Computed values

At the mBEEF level, V4Ir6AlIn [I4/mmm] (remark: doubtful: the cell and its end members may not have kept one structure) shows a mixing energy relative to V2Ir3Al and V2Ir3In in the P4/mmm structure of 34.22 meV per atom.
According to r2SCAN+D3(BJ)-ATM, Al5N2As3 [I-4m2] has a cell volume per atom of 16.6 A^3/atom.
According to r2SCAN, monoclinic CaLa2Co2 [P2/m] has a calculated VBM–CBM gap of 0.00 eV.
At the PBEsol+SOC level, tetragonal SiGe [P4322] (+2.4% uniaxial deformation along [001]) shows a calculated smallest direct gap of 0.348 eV.